{"compound": "cyclic CH2CH2CH2CH2CH2 adsorbed on the Si-terminated (10-11) surface of hexagonal MoSi2", "method": "rev-vdW-DF2", "longest C-C bond length within the adsorbate [Å]": 1.55}
{"compound": "SiH3N(C(CH3)(NCH(CH3)2))(CH(CH3)2)(ads) on Si-term. NiSi2(111)", "method": "rev-vdW-DF2", "longest C-C bond length within the adsorbate [Å]": 1.53, "longest C-N bond length within the adsorbate [Å]": 1.49, "N-Si bond length within the adsorbate [Å]": 1.77, "longest Si-H bond length within the adsorbate [Å]": 1.50}
{"compound": "cyclo[CH2CH2CH2CH2CH2]* on Al/Co-terminated CoAl(110)", "method": "rev-vdW-DF2", "longest C-C bond length within the adsorbate [Å]": 1.56}